compound, system, theory, remark, activation energy relative to the separately adsorbed reactants [eV]
reaction MoCp(CO)2(NO)* + O* → MoCp(CO)(NO)* + CO2* on Mo(321) precovered with 10.8 O per nm², A = 1.67 nm², optB88-vdW//rev-vdW-DF2, "the same calculation in rev-vdW-DF2 missed its lab check on clean surfaces' barriers; the barrier may be too high, as the path starts above the reactants' lowest state; the layer rearranges into a higher form than its reference, and a lower one may exist", 3.00
reaction CCHCHCHCC* + O* → CCCHCHCC* + OH* on the Ir(100) surface, -, rev-vdW-DF2, this method missed its lab check, 1.63
reaction Rh(CH2CHCHCH2)(Cp)* + O* → Rh(CH2CHCHCH2)* + cyclo[CH(O)CHCHCHCH]* on Rh(211), -, r2SCAN+rVV10//rev-vdW-DF2, "the same calculation in rev-vdW-DF2 missed its lab check; the path may rise further; a much lower path may exist; only an estimate, as no saddle converged; the slab's lower magnetic state isn't used", 2.81
reaction Ru(hfac)* + O* → Ru* + CF3C(O)2CHC(CF3)O* on Ru(0001), hfac: hexafluoroacetylacetonate, optB88-vdW//rev-vdW-DF2, "the same calculation in rev-vdW-DF2 missed its lab check; the saddle is only one stage's, and another may be higher; the barrier may be far too high, as the path may not begin at the reactant's lowest pose; DFT didn't follow the whole path", 1.62